DFT results

compound	case	functional	remark	electron affinity (from the bulk band edge, mean of both faces) [eV]
Pca2_1 HfO2 (100) slab in vacuum (8 cation layers)	polar axis [001], H2O-covered surfaces (2 H2O/25 Å² each)	one-shot HSE06 on r2SCAN+rVV10 orbitals and geometries	not checked against measurements; sensitive to the arrangement of H; the k-mesh can miss a band edge	0.76